DFT results

crystal  space group  case  functional  remark  bulk modulus [GPa]  lab value
Ag2CuPb  Pmn21  -  PET-OMAD-S (machine-learned potential)  -  75  -
tetragonal TlInSSe  P4/mmm  -  PET-OMAD-S (machine-learned potential)  -  57  -
hexagonal KSr2AsCl2  P-6m2  -  PBE+D3(BJ)  -  29  -
trigonal InGa2PAs2  P3m1  -  PBE  -  59  -
tetragonal MgCu2PbTe4  I-4  -  PET-MAD-S 1.6 (machine-learned potential)  -  42  -
bcc tungsten  -  -  PBE  -  306  bulk modulus = 314 GPa (at low temperature)
rhombohedral ordered Sc0.8Al0.2N  R-3m  -  MACE-MPA-0+D3(BJ) (machine-learned potential)  -  224  -
monoclinic PbSi2N4  Cc  -  GFN1-xTB (tight binding)  -  145  -
monoclinic NiPt3Ge2Si2  Pm  -  MACE-MPA-0 (machine-learned potential)  -  159  -
tetragonal ordered Cd0.5Hg0.5Se  P-4m2  -  PET-MAD-S 1.6 (machine-learned potential)  -  47  -
tetragonal Mn6ZnInC2  P4/mmm  -  MACE-MPA-0 (machine-learned potential)  -  148  -
tetragonal BaPd2PSb  P4mm  -  MACE-MPA-0 (machine-learned potential)  -  49  -
Cu3Zn3P4  P-43m  -  PET-OMAD-S (machine-learned potential)  -  97  -
YBi  Fm-3m  on the lattice of YSb  optB86b-vdW  -  73  -
orthorhombic Ag3Pd3Sn2  Pmm2  -  PET-OMat-S (machine-learned potential)  -  111  -
tetragonal SrCaAsBr  P4/mmm  -  PBE  -  36  -
trigonal Cd3Zn3SSe5  P3m1  -  PBEsol  -  58  -
Al4As3Sb  Pmm2  -  r2SCAN  -  70  -
trigonal In6N5P  P3m1  -  GFN1-xTB (tight binding)  -  71  -
monoclinic Y2GeSiO7  Cm  -  MACE-MPA-0 (machine-learned potential)  -  127  -
trigonal CaZn5O6  P3m1  -  MACE-MPA-0 (machine-learned potential)  doubtful: the cell is unstable against strain in DFT  112  -
Fe3AuNi8  Pmmm  -  SevenNet-l3i5 (machine-learned potential)  -  191  -
monoclinic K2PbGeO4  C2  -  SevenNet-0+D3(BJ) (machine-learned potential)  -  36  -
tetragonal CoPtAl2  P4/mmm  -  SevenNet-0 (machine-learned potential)  -  169  -